DFT results

transition-state theory on optB88-vdW//r2SCAN+rVV10 gives the reaction O-H* + Y(MeCp)3 → O-Y(MeCp)2* + MeCpH (Y(MeCp)3 = tris(methylcyclopentadienyl)yttrium) at a full inhibitor layer of butanethiol (bound by BuSH + OH* → C4H9S* + H2O; 3.3 per nm²), less one molecule per cell, on amorphous HfO2 surface with an OH density of 6.7 nm⁻² (1.19 nm² supercell, gas pressure 10 Pa) (remark: not checked against measurements; one patch of a glass that a learned potential made; the separated products may be too high; with estimated vibrations) an Ea,des of the gaseous product at 250 °C (Arrhenius) of 1.01 eV and a decadic logarithm of the rate constant for release of the gaseous product from the surface in s⁻¹ at 250 °C of 7.3.